First-principles data

titanium-doped wurtzite Zn0.67Mg0.33O (4.17% of the cation sites) with 4.17% compensating cation vacancies, relaxed lattice parameters and positions (zero stress), one Zn28Mg16Ti2O48 SQS, no configurational averaging by LDA (remark: not checked against measurements) -> open-circuit longitudinal sound velocity along the c axis 5.77 km s⁻¹
wurtzite GaN with Ca on 16.7% of the cation sites and Zr on 16.7% of the cation sites, (0001) film at 0% biaxial strain, one quasi-random Ga32Ca8Zr8N48 cell by PBEsol (remark: not checked against measurements) -> open-circuit longitudinal sound velocity along the c axis 6.45 km s⁻¹
GaN:P (wurtzite, 2.08% of anion sites substituted), fully relaxed Ga48PN47 supercell by r2SCAN (remark: not checked against measurements) -> open-circuit longitudinal sound velocity along the c axis 8.09 km s⁻¹
w-ZnS:Mg with Mg at 16.7% of cation sites, relaxed lattice parameters and positions (zero stress), one Zn40Mg8S48 SQS, no configurational averaging by r2SCAN (remark: not checked against measurements) -> open-circuit longitudinal sound velocity along the c axis 6.08 km s⁻¹
wurtzite ZnO doped with Li on 4.17% of cation sites and charge-compensated by vacancies on 2.08% of the O sites, relaxed lattice parameters and positions (zero stress), one Zn46Li2O47 SQS, no configurational averaging by r²SCAN+rVV10 (remark: not checked against measurements) -> open-circuit longitudinal sound velocity along the c axis 6.30 km s⁻¹
yttrium-doped wurtzite ZnO (4.17% of the cation sites) with 2.08% compensating cation vacancies, relaxed lattice parameters and positions (zero stress), one Zn45Y2O48 SQS, no configurational averaging by r²SCAN+rVV10 (remark: not checked against measurements) -> open-circuit longitudinal sound velocity along the c axis 6.36 km s⁻¹